Calculated properties

compound	system	functional	remark	result
Σ19 [-111] symmetric tilt GB with boundary plane (532) in BCC Fe	-	RPBE	the same calculation in r2SCAN missed its lab check; may depend on the cell's size	γGB 1.240 J/m²
amorphous In-Ga-Zn-O (In:Ga:Zn = 10:1:1)	In atom (neighbours O at 2.05, 2.15, 2.17, 2.17 and 2.25 Å; nearest metal Ga at 3.09 Å; 4.56 Å from the defect) at an O vacancy (charge +1; the missing O was bonded to 2 In and 1 Ga; nearest metals Ga at 2.0 Å, In at 2.3 Å, In at 2.7 Å, Zn at 3.6 Å and Ga at 3.8 Å)	LAK on r2SCAN geometries	a learned potential made the glass; this form is never the stable one in HSE06	s-like net spin within the atom's PAW radius 0.006 electrons; atomic p spin population (PAW sphere) 0.002 electrons; d-projected spin population within the atomic PAW sphere 0.000 electrons
Sc-substituted GaN in the zinc blende structure, with a Sc cation site fraction of 50%	stress-free, one quasi-random Ga24Sc24N48 cell	r2SCAN meta-GGA	not checked against measurements	relative energy with respect to the wurtzite phase 30.4 meV per formula unit
GaN	point defect Wᵢ, in its lowest form at each charge	HSE06 hybrid DFT	not checked against measurements	CTL (+4/+3) referenced to the valence band edge, cell volume changed hydrostatically by -1.5% 1.002 eV; CTL (+4/+3) referenced to the valence band edge, cell volume changed hydrostatically by +1.5% 1.034 eV; thermodynamic transition level ε(+4/+3) relative to the valence band maximum under +2% biaxial strain in the (001) plane 1.097 eV; defect level E(+4/+3) − Ev in the most stable orientation, uniaxially stressed along [100] to -1% strain 0.952 eV; defect level E(+4/+3) − Ev in the most stable orientation, uniaxially stressed along [100] to +1% strain 1.014 eV